First-principles data

| compound | space group | functional | electron density of states mass [m_e] | effective density of conduction states at 300 K [per cm³] | distance to the next conduction band of its spin [eV] | hole mass [m_e] | hole density of states mass [m_e] | effective density of valence states at 300 K [per cm³] |
|---|---|---|---|---|---|---|---|---|
| iron thorium selenide (FeTh2Se5) | C2/c | r2SCAN | 7.5 | 5.2e+20 | 0.02 | 3.9 | 6.5 | 4.1e+20 |